{"formula": "Na2ClBr", "sg": "R-3m", "case": "+1% biaxial strain in the (10-10) plane", "xc": "MACE-MPA-0+D3(BJ) (machine-learned potential)", "average volume per atom [Å3/atom]": 24.1}
{"formula": "rhombohedral Al4Rh", "sg": "#166", "xc": "DFT (LDA)", "average volume per atom [Å3/atom]": 15.0}